First-principles data

Y-123 (Ba2YCu3O7) by r2SCAN -> mean phonon frequency (Ba) 110 cm-1, mean phonon frequency (Y) 168 cm-1, mean phonon frequency (Cu) 220 cm-1, mean phonon frequency (O) 351 cm-1
BaMg(SeO4)2 (R-3) by r2SCAN -> strongest infrared line 877 cm-1, strongest infrared line's intensity 1761 km/mol, total infrared intensity 5066 km/mol, highest polar longitudinal frequency 934 cm-1
TiAl3 (I4/mmm) by r2SCAN -> rms displacement along one axis at 0 K (Ti) 0.039 Å, rms displacement along one axis at 0 K (Al) 0.050 Å
Sr2SiTe2Se2 (P21/m) by r2SCAN+rVV10 -> rms displacement along one axis at 0 K (Sr) 0.049 Å, rms displacement along one axis at 0 K (Si) 0.050 Å, rms displacement along one axis at 0 K (Te) 0.046 Å, rms displacement along one axis at 0 K (Se) 0.046 Å
3R-CuInO2, n-type carriers by PBEsol on HSE06 bands -> highest phonon energy 87 meV
BaIn2Te4 (Cccm) by r2SCAN+rVV10 -> rms displacement at 298 K (Te, a) 0.129 Å, rms displacement at 298 K (Te, b) 0.130 Å, rms displacement at 298 K (Te, c) 0.128 Å
Cs4Pa3O10 (I4/mmm), for T = 600 K by r2SCAN (remark: metallic, and in good metals electrons carry most of the heat; the lattice part leaves out scattering by electrons, so may be too high) -> lattice thermal conductivity (a) 2.2 W/(m K), lattice thermal conductivity (b) 2.2 W/(m K), lattice thermal conductivity (c) 0.67 W/(m K)
BaLa2Se4 (I-42d), for T = 300 K by r2SCAN+rVV10 -> lattice thermal conductivity 1.5 W/(m K), isotopically pure lattice thermal conductivity 1.5 W/(m K), lattice thermal conductivity in 100 nm grains 1.2 W/(m K), lattice thermal diffusivity 1.0 mm²/s, isochoric heat capacity 1.42 MJ/(m³ K), heat capacity weighted anharmonic linewidth percent of frequency 1.5
Ga2Te5 (Cmc2_1), for T = 300 K by r2SCAN+rVV10 -> median free path (heat carriers) 25 nm, median speed (heat carriers) 1.3 km/s, median lifetime (heat carriers) 19 ps
MoSeS (P-6m2), at 600 K by r2SCAN+rVV10 -> cubic forces at classical thermal displacements percent of harmonic 17, four phonon percent of heat carrying phonons scattering 4, tunnelling percent of conductivity 0.00
BaAl2(P2O7)2 (P-1), n-type carriers by r2SCAN + spin-orbit coupling -> Seebeck coefficient at 300 K (doping 1e+18 per cm³) -438 μV/K, Seebeck coefficient at 300 K (doping 1e+19 per cm³) -245 μV/K, Seebeck coefficient at 300 K (doping 1e+20 per cm³) -87 μV/K, Seebeck coefficient at 300 K (doping 1e+21 per cm³) -15 μV/K
CsMnSb (P4/nmm) by r2SCAN+rVV10 and PBEsol+U -> highest polar longitudinal frequency 192 cm-1
Sr4Mn3O8Cl2 (I4/mmm) by r2SCAN+U -> energy above hull 0.0 meV/atom, density 4.92 g/cm³
Rb2Cr2O7 (C2/c), n-type carriers by HSE06 + spin-orbit coupling (remark: The electrons are so heavy that they may hop rather than move in bands, which the calculation assumes) -> Seebeck coefficient at 900 K (doping 1e+18 per cm³) -854 μV/K, Seebeck coefficient at 900 K (doping 1e+19 per cm³) -655 μV/K, Seebeck coefficient at 900 K (doping 1e+20 per cm³) -456 μV/K, Seebeck coefficient at 900 K (doping 1e+21 per cm³) -257 μV/K
BaSbAsO6 (P312) by r2SCAN -> highest phonon frequency 721 cm-1, highest longitudinal phonon frequency at gamma 721 cm-1, mean phonon frequency 387 cm-1, Debye temperature of the mean phonon frequency 743 K, widest phonon gap 49 cm-1, zero point energy 72.1 meV/atom
Sr2CaO3 (Fddd), at 600 K by r2SCAN -> lattice thermal conductivity (a) 3.1 W/(m K), lattice thermal conductivity (b) 3.3 W/(m K), lattice thermal conductivity (c) 3.0 W/(m K)